DFT results

Calculations on Ge grown at 690 °C and doped with Al to 10^20.2 cm⁻³ with HSE (25% exact exchange in Si, 33% in Ge) defect energies with mass action (remark: an upper limit) yield a compensating charge density (log10 of the value in cm⁻³) of 12.

Calculations on BaNiSn3 (I4mm) with PBE yield a magnetic moment of 0.00 Bohr magnetons per atom.

Calculations on SnSe:Na (20% SnS, [Na] = 10^19.5 cm⁻³, growth temperature 700 °C, anion share 0.85) with VASP (PBEsol with hybrid band edges) (remark: in holes, at the solubility limit) yield a log₁₀(doping limit/cm⁻³) of 20.41.

Calculations on AgTi$_2$NbS$_6$(0001) surface (R$\bar{3}$, rhombohedral) with r2SCAN+rVV10 yield a work function Φ of 4.11 eV.

Calculations on Si: the Si(001) surface with 1 F added and 3 Si removed, structure fa6202 with r2SCAN yield an E − E$_{start}$ of -0.05 eV.

Calculations on calcite-type ScBO3 (R-3c) with NEVPT2 yield a Cr³⁺ ⁴T2 band energy of 1.92 eV and an energy of the ⁴T1(F) ligand-field band of trivalent chromium of 2.92 eV.

With LDA, we obtain for NaLi$_2$Au$_2$ (P4/mbm, tetragonal) an atomic volume of 16.1 Å³ per atom.

Calculations on Ba$_3$Pd$_2$Au$_2$ (Immm, orthorhombic) with r2SCAN yield a formation energy from the elements of -0.67 eV atom⁻¹.